Computed values

crystal	space group	system	method	remark	result	lab value
ZrV2C2	Immm	-	DFT (LDA)	doubtful: it includes the strain energy of another functional's geometry	formation enthalpy -0.68 eV atom⁻¹	-
Y2C3N6	C2/m	+2.4% biaxial strain in the (001) plane	DFT-PBEsol	without LO-TO splitting	highest phonon wavenumber at q = 0 (without LO–TO splitting) 2065 cm-1	-
PtN2O2	R-3m	+4.5% biaxial strain in the (0001) plane, other dimensions held	HSE06+D3	-	calculated band gap 2.71 eV	-
B2PSb	R3m	+4.5% biaxial strain in the (11-20) plane	PBEsol on HSE06 bands+SOC	doubtful	hole mobility at room temperature averaged over x, y and z 1862 cm2/V·s; average μ_h in the strain plane at room temperature 1075 cm2/V·s; μ_p normal to the strained plane at room temperature 3436 cm2/V·s	-
A15 V3Ge	Pm-3n	-1% uniaxial strain along [001]	DFT (r2SCAN)	-	calculated band gap 0.00 eV	unstrained V3Ge (A15, Pm-3n): band gap = 0 eV (a metal, no gap)
SrLa3Al8	P3m1	-	r2SCAN+SOC	-	volume 22.7 Å³ per atom	-
Ba4N2FBr	R-3m	-	optB86b-vdW	-	calculated band gap 1.01 eV	-
B2NP	R3m	+1.5% biaxial strain in the (0001) plane	DFT (r2SCAN)	-	volume 9.0 Å³ per atom	-
BiSb3Te6	Pm	-	rVV10	without LO-TO splitting	highest phonon wavenumber at q = 0 (without LO–TO splitting) 151 cm-1	-
Ca8AgAu3	P422	-	PET-MAD-S 1.6 (machine-learned potential)	-	bulk modulus B 35 GPa	-
SnSi4	R-3m	-	DFT (r2SCAN)	without LO-TO splitting	highest phonon wavenumber at q = 0 (without LO–TO splitting) 497 cm-1	-
VMo3	Fm-3m	-	MS-PBEl	-	volume 15.0 Å³ per atom	-